Computed values

the aqueous oxidation of the Si-C bond of Si(OH)2F-CH2SiH3 (a cluster model of SiC or SiCO) by H2SO5, 3 further explicit waters, etchant at 1 mol/L, its parts already together, multistep oxidation
functional: ωB97M-V/SMD//B3LYP-D4
remark: this method missed its lab check; the change with temperature is unreliable; probably too high, as this functional overestimates saddles with a long O-O bond
Gibbs energy barrier at 80 °C (largest rise from the reactants or any minimum reached first): 153.0 kJ/mol
log10 of the Eyring rate per bond in s⁻¹ (80 °C, 1 mol/L of preassociated etchant): -9.8
Gibbs energy barrier at 130 °C (largest rise from the reactants or any minimum reached first): 163.9 kJ/mol
log10 of the Eyring rate per bond in s⁻¹ (130 °C, 1 mol/L of preassociated etchant): -8.3

GaN, vacancy on the N sublattice complexed with a Sc substitutional on Ga (V_N–Sc_Ga), charge +2, spin 1/2, about Cs symmetry, nucleus: Ga with 4 N at 1.93 to 2.00 Å, 5.52 Å from the atom with the most spin, mean of 2 alike
functional: PBEsol on HSE06 geometries
remark: rough, as it's sensitive to the k-mesh; the isotropic part lacks core polarization
isotropic ⁶⁹Ga hyperfine coupling a: 35.1 MHz
axial ⁶⁹Ga hyperfine coupling b (A∥ = a + 2b): 2.22 MHz

reaction Al(CH3)2(Cp)* → Al(CH₃)₂* + (Cp)* on Al/Co-terminated CoAl(110)
functional: harmonic transition-state theory on r2SCAN+rVV10//rev-vdW-DF2
remark: the same calculation in rev-vdW-DF2 missed its lab check on barriers; an adsorbate's ring lies on the surface, and has nearly left its metal; a lower path, on which other bonds change too, may exist; the slab's lower magnetic state isn't used; further bonds break past the saddle
log10 of the forward rate constant in s⁻¹ (200 °C): 10.6
log10 of the forward rate constant in s⁻¹ (300 °C): 10.9
log10 of the forward rate constant in s⁻¹ (400 °C): 11.2

CHCHCH adsorbed on the (010) surface of NiSi with mixed Ni/Si termination (lattice parameters b < a < c)
functional: RPBE//rev-vdW-DF2
remark: the same calculation in rev-vdW-DF2 missed its lab check
formation energy (against CH4(g) and H2(g)): 3.71 eV

NiSi2 in Fm-3m, interstitial O, under 1 bar of O2, if no compound forms
functional: PBEsol on rescaled r2SCAN geometries
remark: not checked against measurements; beyond the dilute limit, so only a formal value
log10 of the solubility in O atoms per host atom (100 °C): 8.9
log10 of the solubility in O atoms per host atom (400 °C): 3.1
log10 of the solubility in O atoms per host atom (800 °C): 0.5

Ru(0001), with a quarter layer of O in hcp hollows (2×2), F atom (bonded to Ta, and to Ru of the surface) of intact adsorbed TaF5, coverage 0.99 per nm²
functional: RPBE ΔSCF on r2SCAN+rVV10 geometries
remark: not checked against measurements
core-level F 1s binding-energy shift (relative to F bonded to Ta in gaseous TaF5, a mean over 5 such atoms, after adding the adsorbate-free surface's work function): -3.40 eV

N2O adsorbed on fluorinated bixbyite Y2O3(111), with 3.1 bridging F per nm², coverage 0.52 per nm², intact
functional: rev-vdW-DF2//r2SCAN+rVV10
remark: not checked against measurements
adsorption energy (negative if bound): -0.37 eV

beta-Ga₂O₃, Se substitutional on O (Se_O), on the O site with 4 Ga neighbours at a mean 2.01 Å, net spin 0 μB at charge +4 and 1 μB at charge +3, in a metastable form at charge +3
functional: DD-r2SCAN
remark: it has rearranged away from the named sites; one charge is never the lowest (negative U); an unsure charge correction; from an extrapolated curve; such barriers missed their lab check, and real ones can be far lower
classical capture barrier from the configuration-coordinate curves (electron capture at charge +4): 0.01 eV
Marcus capture barrier (electron capture at charge +4): 0.01 eV

hydrogen interstitial in low-density a-InGaZnO₄ with a density of 5.53 g cm⁻³, mean over sites
functional: r2SCAN + transition-state theory
remark: a learned potential made the glass; not checked against measurements; leaves out hops that are too fast for the theory, which lowers the mean
log10 of the lowest-barrier hop's rate per second (charge +1, the proton moves to another O, at 400 °C): 7.9

gaseous GaF3, name: gallium trifluoride
functional: binary-encounter-Bethe (BEB) theory on G0W0 levels//ωB97X-D3(BJ)
remark: not checked against measurements
total electron-impact ionization cross section at 500 eV: 4.11 Å²
total electron-impact ionization cross section at 1000 eV: 2.71 Å²

gas-phase reaction W(CO)5(NMe3) → W(CO)4(NMe3) + CO
functional: a collision-limit estimate on r2SCAN-D4//PBE0-D3(BJ)
remark: not checked against measurements
log10 of an upper bound on the high-pressure rate constant in s⁻¹ (200 °C): -2.0
log10 of an upper bound on the high-pressure rate constant in s⁻¹ (300 °C): 1.6
log10 of an upper bound on the high-pressure rate constant in s⁻¹ (400 °C): 4.0

formation of AlI₂* and I* from AlI₃* on the Al/Sc-terminated Al₃Sc(111) slab with Br preadsorbed at an areal density of 7.7 nm⁻², 1.16 nm² cell
functional: rev-vdW-DF2
remark: this method missed its lab check on clean surfaces' barriers; it binds differently on the clean surface
energy of the transition state less that on the clean surface, both relative to the gas: 3.18 eV

cuprite (Cu₂O), H at an interstitial site complexed with a N substitutional on O (Hᵢ–N_O), charge 0, Cs symmetry, local vibrational mode: the 2nd highest of 5, a bend or wag of H across its bond to N
functional: PBEsol at r2SCAN's lattice
remark: the structure may be metastable in r2SCAN
harmonic wavenumber: 844 cm-1

Na-doped CdTe (F-43m, 2.3×10²⁰ cm⁻³, 1.56% of Cd sites substituted), periodic array of neutral dopants, at the undoped r2SCAN+rVV10 lattice, no spin-orbit coupling
functional: DFT-r2SCAN
remark: the same calculation in HSE06 missed its lab check
calculated change in the band gap on doping (between the host-like band edges): 0.016 eV

tetragonal O₃PbTi in #99, Pt substitutional on Pb (Pt_Pb), in the growth that favours it most, with chemical potentials relative to the elements of 0 eV for Pt and -1.58 eV for Pb
functional: r2SCAN with HSE06 band edges
remark: a lower state may be missing; the defect may not keep this charge in a larger cell; not checked against measurements
formation energy with Fermi level at valence band top (charge +4): 1.70 eV

V_O near the a-HfO₂/1L-MoS₂ interface, 3.0 Å into the amorphous HfO2 from interface 2, at a site bonded to 4 Hf, Fermi level at the VBM of monolayer MoS2, against O2 molecules
functional: HISS
remark: one site in one model; a nearby site is lower; a lower state of another sort isn't counted; a lower structure may be missing; not checked against measurements
formation energy (charge +2): 0.86 eV

3C-SiC in F-43m, interstitial Ta, in the lowest form on its migration path
functional: DFT-PBEsol
remark: not checked against measurements
lowest principal value of the elastic dipole (positive if it expands the crystal) (charge +4, Fermi level at the valence band top): 23.3 eV
middle principal value of the elastic dipole (positive if it expands the crystal) (charge +4, Fermi level at the valence band top): 23.9 eV
highest principal value of the elastic dipole (positive if it expands the crystal) (charge +4, Fermi level at the valence band top): 24.7 eV

monoclinic HfO₂ in #14, F at an interstitial site complexed with a Ca substitutional on Hf (Fᵢ–Ca_Hf), net spin 1 μB at charge -2 and 0 μB at charge -3, in a metastable form at charge -2
functional: DFT-r2SCAN
remark: one charge is never the lowest (negative U); from an extrapolated curve; such values missed their lab check
relaxation energy (charge -2, from the geometry of charge -3): 1.32 eV
Huang Rhys factor (charge -2, from the geometry of charge -3): 40

the reaction NH3* + F* → NH2* + HF* on Si-terminated Mo5Si3(110)
functional: optB88-vdW//rev-vdW-DF2
remark: the same calculation in rev-vdW-DF2 missed its lab check; a lower minimum lies just before the saddle
activation barrier from the separately adsorbed reactants: 1.20 eV

amorphous mixed oxide of indium, gallium and zinc in the atomic proportions 2:3:1, O atom (bonded to 2 In and 2 Ga; 3.65 Å from the defect) at an O vacancy holding two H (charge +2; as one H on metal and a hydroxyl; the missing O was bonded to 1 In and 2 Ga; nearest metals Ga at 1.8 Å, In at 2.2 Å, Ga at 2.5 Å, Ga at 3.4 Å and Ga at 3.8 Å)
functional: HSE06 on r2SCAN geometries
remark: such values missed their lab check; a learned potential made the glass; the sign means little, as η is near 1
quadrupole coupling C_Q of ¹⁷O: 2.64 MHz

Cl transfer to the surface (SiH₂Cl₂* → SiH₂Cl* + Cl*) on the Si-terminated NbSi₂(101̄2) slab with a preadsorbed Br layer of 6.5 atoms nm⁻², 1.53 nm² cell
functional: optB88-vdW//rev-vdW-DF2
remark: the same calculation in rev-vdW-DF2 missed its lab check on clean surfaces' barriers; the surface itself rearranges; the layer rearranges into a higher form than its reference, and a lower one may exist; only an estimate, as no saddle converged
reverse activation barrier from the separately adsorbed products: 0.88 eV
energy of the transition state relative to the gas-phase reactant: 0.98 eV

bare Rh(111), band of the bend of CH bonded to two C and Ru (the 6th highest in wavenumber of 6 such; 3 modes per cell) at the reacting site after the step RuCp2 → Ru(C5H5)* + C5H5*, 1.0 nm² cell
functional: rev-vdW-DF2
remark: such values missed their lab check in r2SCAN+rVV10; the product may have lower forms
harmonic wavenumber (intensity-weighted mean): 770 cm-1

SiH₃Cl* → SiH₃* + Cl*, Co/Si-terminated CoSi(100), 3.2 Me-amd nm⁻² precoverage, 1.56 nm² cell, Me-amd: N,N'-dimethylacetamidinate
functional: RPBE//rev-vdW-DF2
remark: the layer has a lower arrangement that the search missed; the clean surface's cell may differ in width
energy of the transition state less that on the clean surface, both relative to the gas: 2.18 eV

amorphous mixed oxide of indium, gallium and zinc in the atomic proportions 1:1:2, Zn atom (bonded to 4 O; 2.80 Å from the defect) at interstitial H (charge +1; as a hydroxyl; nearest metals Zn at 2.4 Å, Zn at 2.4 Å, Zn at 2.5 Å, In at 2.7 Å and Zn at 2.8 Å)
functional: LAK on r2SCAN geometries
remark: such values missed their lab check; a learned potential made the glass; includes a lasting rearrangement of the glass; the sign means little, as η is near 1
quadrupole coupling C_Q of ⁶⁷Zn: -15.9 MHz